Computed values

Crystal & Space group & Method & Result \\
\hline
Y24Al7OsO48 & Cm & PBE0 & E_form -3.5 eV/atom \\
ordered Mg0.2Hg0.4Cd0.4Te & I-4m2 & r2SCAN meta-GGA & ε∞ (r2SCAN) 8.81 \\
GaV5C2 & Immm & r2SCAN meta-GGA & volume 11 A^3/atom \\
NbBaS3 (10-10) surface & P6_3/mmc & DFT (PBEsol) & surface energy 0.3 J m⁻² \\